| Crystal | Symmetry | System | Method | Remark | Result |
|---|---|---|---|---|---|
| InGaZnO4 in the amorphous phase | - | In atom (bonded to 5 O and 1 H; to 6 O without the defect; 2.18 Å from the defect) at an O vacancy holding two H (charge +2; as one H on metal and a hydroxyl; the missing O was bonded to 3 In and 1 Zn; nearest metals In at 2.0 Å, In at 2.3 Å, In at 2.4 Å, Zn at 2.4 Å and Zn at 3.0 Å) | r2SCAN | not checked against measurements; a learned potential made the glass; without the cell's charged background, about 0.2 eV higher per unit of positive charge; with the core hole its sign may differ | In 1s binding energy shift in the initial-state approximation, relative to the In mean in the pristine film 0.18 eV; initial-state In 1s core-level shift (CLS) from the same atom's binding energy in the pristine structure 0.50 eV |
| rutile TiO2/HfO2 (100) superlattice | - | 1 and 1 cation planes in turn, stress-free, space group Cmm2, the ideal rutile cell's axes | LDA | the same calculation in PBEsol on the r2SCAN+rVV10 structure missed its lab check | ε∞ along a 5.69; b-axis optical permittivity 5.69; optical dielectric constant along the c axis 6.10 |
| pristine (100) surface of TiN | - | reaction CF3C2H4SH → C3H4F3S* + H* (by C-H scission, with the H going to the surface's N), surface cell area 1.16 nm² | rev-vdW-DF2//r²SCAN+rVV10 | not checked against measurements | energy of the adsorbed products relative to the separated reactants, with surface annealing -0.15 eV |
| Sb (single atom) / free-standing pristine 1L 1H-MoSe2 | - | at the energy maximum along the penetration reaction coordinate | r²SCAN+rVV10 | - | E_def(sheet) 7.40 eV |
| clean Si(001)-2×1 | - | band of the scissor of GeH2 bonded to Ge (mixed with the scissor of GeH2 bonded to Ge and Si; one mode per cell) at the reacting site after the step Ge2H6(g) → Ge2H5* + H* (at neighbouring atoms of two dimers in one row (bare Si and bare Si)), 2.4 nm² cell | rev-vdW-DF2 | the product may have lower forms | harmonic vibrational frequency 801 cm^-1 |
| CO⁺ + Br + 2e⁻ channel in electron ionization of gaseous COBr | - | - | B2GP-PLYP-D3(BJ)//ωB97X-D3(BJ) | not checked against measurements | thermochemical threshold Eth(0 K) 13.94 eV |
| transition state of the gas-phase ligand exchange Mo(CH2CHCH2)Cp(CO)2 + AlCl3 → Mo(CH2CHCH2)Cl(CO)2 + AlCpCl2 | - | reaction step 1 of 2 on the singlet potential energy surface | ωB97X-D3(BJ) | - | abs(ν_imag) 76 cm^-1; Σq_Hirshfeld (atoms of reactant 1) 0.30 e |
| a-GaZnO (Ga:Zn = 1:2) | - | O atom (bonded to 1 Ga and 2 Zn; 3.72 Å from the defect) at interstitial H (charge +1; as a hydroxyl; nearest metals Zn at 2.3 Å, Zn at 2.4 Å, Ga at 2.5 Å, Zn at 2.5 Å and Zn at 2.6 Å) | r2SCAN | such values missed their lab check; a learned potential made the glass | ¹⁷O NMR quadrupolar coupling parameter C_Q 4.54 MHz; quadrupole asymmetry parameter η 0.34 |
| amorphous 1:1:2 indium-gallium-zinc oxide | - | O atom (bonded to 2 In and 2 Zn; 3.92 Å from the defect) at an O vacancy (charge +2; the missing O was bonded to 3 In and 1 Zn; nearest metals In at 2.1 Å, In at 2.2 Å, Zn at 2.4 Å, In at 2.8 Å and Zn at 3.5 Å) | r2SCAN | such values missed their lab check; a learned potential made the glass; includes a lasting rearrangement of the glass; the sign means little, as η is near 1 | ¹⁷O NMR quadrupolar coupling parameter C_Q -2.48 MHz; quadrupole asymmetry parameter η 0.93 |
| fluorine-terminated m-ZrO2(-111) with a F surface density of 18.0 nm⁻² | - | ligand transfer F* + HI → I* + HF, which hands I to a top Zr atom (originally bonded to 5 F and 3 O), 1.33 nm² supercell | transition-state theory on RPBE//r²SCAN+rVV10 | r2SCAN+rVV10 missed its lab check on barriers; a lower path may exist; the starting site has a lower form; the surface is metastable, as it has a lower form | base-10 logarithm of the forward rate per unoccupied site in s⁻¹, from the gas at 1 Torr, 150 °C -18.1; base-10 logarithm of the forward rate per unoccupied site in s⁻¹, from the gas at 1 Torr, 250 °C -14.2; base-10 logarithm of the forward rate per unoccupied site in s⁻¹, from the gas at 1 Torr, 350 °C -11.5 |
| Sc-doped monoclinic ZrO2 (P21/c) with Sc on 6.25% of cation sites and charge-compensating vacancies on 1.56% of O sites | - | εxx = εyy = 0% referred to the polar phase's (001) plane, this phase's own lowest-energy orientation, one SQS realization, Zr30Sc2O63 | r²SCAN+rVV10 | not checked against measurements | mean static dielectric constant at fixed strain 19.4; clamped out-of-plane static dielectric constant with the long axis normal to the film and the 2-fold axis in-plane 16.4; average high-frequency dielectric constant ε∞ 4.86; minimum principal static dielectric constant (clamped, constant strain) 16.2; middle principal static relative permittivity at fixed strain 20.7; largest principal static relative permittivity ε^S 21.2 |
| the aqueous cleavage of the Si-Ge bond of SiH2(GeH3)-GeH3 (a cluster model of SiGe) by water | - | 3 further explicit waters, in pure water, associative path | ωB97M-V/C-PCM//B3LYP-D4 | this method missed its lab check; ωB97M-V's barriers for Ge and SiGe are far above those from measured etch rates | Gibbs free energy barrier at 25 °C (largest rise from the reactants or any preceding minimum) 130.0 kJ mol⁻¹; log10 of the per-bond transition state theory rate in s⁻¹ at 25 °C in pure H2O -10.0 |
| cubic Y2O3 | Ia-3 | vacancy of Y, charge +2, spin 3/2, on the Y site with 6 O at a mean 2.28 Å, about C2 symmetry | HSE06 | the state is in doubt; the ground state is unsure | total net spin on oxygen atoms 3.03 electrons; total net spin on yttrium atoms -0.03 electrons |
| Ge(OMe)4 adsorbed on hydroxylated α-Al2O3(0001), with 15.3 bridging OH per nm² | - | non-dissociative adsorption, θ = 0.73 nm⁻² | rev-vdW-DF2//r²SCAN+rVV10 | not checked against measurements | energy of adsorption, negative when adsorption is favorable -0.87 eV |
| amorphous LaAlO3 with one added La atom | - | averaged over cells with only the lowest-energy site of each counted | r²SCAN+rVV10 on r²SCAN geometries | not checked against measurements; a learned potential made the glass; charge or spin leaves the guest in some cells | triple donor level (3+/2+) above Ev 3.21 eV |
| ReBr⁺ + Br + 2e⁻ channel in electron ionization of gaseous ReBr2 | - | - | CCSD(T)//ωB97X-D3(BJ) | not checked against measurements | thermochemical threshold Eth(0 K) 11.66 eV |